DFT results

| formula | space group | case | lab value | theory | result |
|---|---|---|---|---|---|
| KNa2BiF6 | Pmn21 | - | - | an optimally tuned hybrid (PBE-based, with a spin-orbit correction) | calculated lowest direct band gap minus fundamental band gap from the optimally tuned hybrid 0.18 eV |
| GdMgSn | I4/mmm | - | - | DFT-r2SCAN | bulk modulus B0 60 GPa |
| NaTiCl₄ | P2₁/c | - | - | r²SCAN+rVV10 | average volume per atom 23 Å³/atom |
| MnPO4 | P21/c | - | - | r²SCAN+U+rVV10 | energy change from FM to the most stable non-FM ordering 3.5 meV per magnetic atom |
| CaHfNi₄Si₄ | P4/mmm | - | - | DFT-r2SCAN | shear modulus of elasticity 69.2 GPa; Young's modulus E 179 GPa |
| Ti₆SnBSb | P6̄ | spin-paired calculation | - | DFT-r2SCAN | average volume per atom 17 Å³/atom |
| P2S2 | P21/m | - | P4S4 (phase not stated): formation enthalpy -170.5 kJ/mol (298 K) | r²SCAN+D4 | E_f 0.1 eV per atom |
| RbIn₂Cl₂F₅ | I4/mmm | - | - | DFT-r2SCAN | mass density 3.82 g cm⁻³; energy relative to the most stable decomposition products 76 meV atom⁻¹; cohesion energy 3.71 eV per atom |